Simulation summary

Formula; System; Theory; Remark; Result
amorphous gallium-zinc oxide (1:2 Ga:Zn); "O atom (bonded to 2 Ga and 1 Zn; 3.63 Å from the defect) at interstitial H (charge -1; as a hydroxyl; nearest metals Zn at 2.3 Å, Zn at 2.4 Å, Zn at 2.4 Å, Zn at 2.7 Å and Ga at 2.9 Å)"; HSE06 on r2SCAN geometries; "such values missed their lab check; a learned potential made the glass; it may ionize in a larger cell; metals trap two of the electrons, and in HSE06 such forms are almost never as stable as charge +1; includes a lasting rearrangement of the glass"; C_Q(¹⁷O) 5.28 MHz
a-InGaZnO (In:Ga:Zn = 2:3:1); O atom (neighbours Ga at 1.87 Å (which has 4 O), Ga at 1.94 Å (5 O), In at 2.29 Å (6 O)), quenched sample no. 5, free of defects; r2SCAN; "not checked against measurements; a learned potential made the glass"; initial-state chemical shift of the O 1s binding energy from its mean in the defect-free film -0.14 eV
pristine InP(110); "N atom (in C6H18N3Ti; bonded to 2 C and Ti; one of 2 alike) of the adsorbed product of the step Ti(NMe2)4 → Ti(NMe2)3* + NMe2*, surface coverage 0.68 nm⁻²"; PBEsol ΔSCF on r2SCAN+rVV10 geometries; "its lab check passed, but had no case like this; the product may have lower forms"; E_B(N 1s) (adsorbate-free surface E_vac = 0, calibrated to one experimental line) 403.57 eV
amorphous gallium-zinc oxide (1:1 Ga:Zn); O atom (bonded to 1 Ga and 3 Zn at 1.82 to 2.13 Å), quenched sample no. 5, free of defects; LAK on r2SCAN geometries; "such values missed their lab check; a learned potential made the glass; the sign means little, as η is near 1"; C_Q(¹⁷O) 0.97 MHz
a-InGaZnO (In:Ga:Zn = 2:1:3); "H atom (neighbours Ga at 1.65 Å (which has 4 O), In at 2.16 Å (5 O); nearest O at 2.73 and 2.73 Å) at an O vacancy holding one H (charge +1; as H on metal; the missing O was bonded to 2 In, 1 Ga and 1 Zn; nearest metals Ga at 1.7 Å, In at 2.2 Å, In at 2.5 Å, Zn at 2.5 Å and Ga at 3.2 Å)"; LAK on r2SCAN geometries; "such values missed their lab check, which had only other elements; a learned potential made the glass"; "²H quadrupole coupling constant C_Q 0.062 MHz; electric field gradient asymmetry parameter 0.28"
initially bare bixbyite Y2O3(111), after replacing 1.5 O per nm² by S; 1.94 nm² cell; r2SCAN+rVV10; -; "mean net atomic charge (Bader) of added S with 3 Y neighbors -1.38 e; d(S-Y), mean for added S bonded to 3 Y 2.678 Å"
bare Co(0001); Si atom (bonded to 3 Co of the surface) of reacted SiI4 (split into Si (on Co) and 4 × I (on Co)), coverage 1.19 per nm²; r2SCAN ΔSCF on r2SCAN+rVV10 geometries; "its lab check passed, but had no case like this; other products may be lower"; Si 2p3/2 core-level binding energy relative to E_F (calibrated against one experimental peak) 98.91 eV
protonolysis channel of the gas-phase WBr5 + HN(CH3)2 reaction leading to W(N(CH3)2)Br4 + HBr; -; PBE0-D3(BJ)//ωB97X-D3(BJ); "the same calculation in ωB97M-V missed its lab check on transition metals' reaction enthalpies; strong spin-orbit coupling is left out"; H(products) − H(reactants) at 298 K -28.5 kJ mol⁻¹